First-principles data

crystal & space group & case & method & remark & result \\
\hline
AlH₃Cl(ads) → AlH₃(ads) + Cl(ads) on the W(110) surface & - & - & harmonic transition-state theory on optB88-vdW//rev-vdW-DF2 & the same calculation in rev-vdW-DF2 missed its lab check on barriers & log10 of the forward rate constant in s⁻¹ (200 °C) 8.3; log10 of the forward rate constant in s⁻¹ (300 °C) 9.1; log10 of the forward rate constant in s⁻¹ (400 °C) 9.7; log10 of the backward rate constant in s⁻¹ (300 °C, per site at unit coverages) 9.2 \\
gas-phase ligand-exchange reaction GeH₄ + SiH₃N(CH₃)₂ → GeH₃N(CH₃)₂ + SiH₄ & - & - & PW6B95-D3(BJ)//ωB97X-D3(BJ) & not checked against measurements & reaction enthalpy at 298 K 46.6 kJ/mol \\
amorphous SiO₂ with 4.1 OH/nm² & - & reaction O-H* + TaCl5 → O-TaCl4* + HCl, at a gas pressure of 10 Pa, in a 1.45 nm² simulation cell & transition-state theory on rev-vdW-DF2//r²SCAN+rVV10 & this method missed its lab check on sticking probabilities; a lower path may exist; one patch of a glass that a learned potential made; the saddle may be that of another motion; the slab has a lower form & Arrhenius activation energy of the reaction from the adsorbed state (250 °C) 0.67 eV; log10 of the rate constant of the reaction from the adsorbed state in s⁻¹ (250 °C) 8.6; log10 of the reverse rate constant in s⁻¹ (250 °C) 7.7; log10 of the reaction probability per collision (250 °C) -0.4 \\
gaseous PtO & - & name: platinum monoxide & PBE0-D3(BJ)//ωB97X-D3(BJ) & not checked against measurements & vertical ionization energy 9.79 eV \\
gas-phase reaction ZrEt4 → ZrHEt3 + C2H4 & - & - & r²SCAN-D4//PBE0-D3(BJ) & not checked against measurements & reaction enthalpy at 298 K 122.5 kJ/mol \\
CuAuSn & I4/mmm & - & r²SCAN with spin–orbit coupling & not checked against measurements & ballistic conductance per area (across the (001) plane) 0.507 ×10¹⁵ S/m²; ballistic conductance per area (across the (100) plane) 0.744 ×10¹⁵ S/m²; ballistic conductance per area (across the (110) plane) 0.720 ×10¹⁵ S/m²; ballistic conductance per area (across the (101) plane) 0.743 ×10¹⁵ S/m²; ballistic conductance per area (across the (111) plane) 0.721 ×10¹⁵ S/m²; ballistic conductance per area (mean over all planes) 0.676 ×10¹⁵ S/m² \\
HfO₂:Ce (Pca2₁, Ce on 6.25% of cation sites) & - & (111)-oriented film, ε = +1% (biaxial), one Hf₃₀Ce₂O₆₄ special quasirandom structure, monodomain, x1 along the long cell axis, x3 along P referenced to fluorite & PBEsol & not checked against measurements & elastic constant C44 85 GPa; elastic constant C55 79 GPa; elastic constant C66 118 GPa \\
low-density amorphous structure of InGaZnO₄ at 5.53 grams per cubic centimetre & - & O atom (neighbours Ga at 1.85 Å (which has 4 O), Zn at 1.94 Å (5 O), In at 2.13 Å (6 O)), no defects, quench #1, broadening = 1 eV, energy calibrated to expt. ZnO peak & r²SCAN with a full core hole & such values missed their lab check; a learned potential made the glass & onset of the O K-edge absorption (where the cross-section reaches 0.25 Mb) 531.72 eV; centroid of the O K-edge absorption (over 528 to 548 eV) 538.33 eV; peak energy of the O K-edge absorption (1st of 2 peaks) 534.6 eV; peak energy of the O K-edge absorption (2nd of 2 peaks) 537.8 eV \\
F on O's site in amorphous In-Ga-Zn oxide (In:Ga:Zn = 10:1:1) & - & Fermi level at the conduction band minimum, against ½F2 and ½O2 & HISS & a learned potential made the glass; not checked against measurements; the sites that gave a value needn't be typical; some sites trap no further electrons; some of its traps are shallow in r2SCAN, and may ionise in a larger cell & standard deviation over sites of the formation energy (charge -1) 1.03 eV \\
4H-SiC(0001), with one OH on each top Si atom & - & ordered monolayer of the silanetriol C12H28O3Si (O-H* + R-Si(OH)3 → O-Si(OH)2R* + H2O, R = dodecyl), 4.07 molecules per nm², 1 per cell & rev-vdW-DF2 & this kind of calculation missed its lab check; on the hexagonally stacked one of this polytype's two terraces; the silanes aren't cross-linked & monolayer thickness (from the uncoated surface's top atom to the molecules', not counting H) 13.2 Å \\
one Nb adatom on unsupported graphene with a four-atom hole (a C and its three first neighbours) whose 6 dangling bonds are each passivated by one H & - & - & rev-vdW-DF2 on r²SCAN+rVV10 geometries & not checked against measurements; leaving the opening costs more & barrier to pass through the sheet from where it lands 0.34 eV \\
gaseous GaH2⁻ & - & singlet, anion of: gallium dihydride & ωB97X-D3(BJ) & - & zero-point energy 0.224 eV \\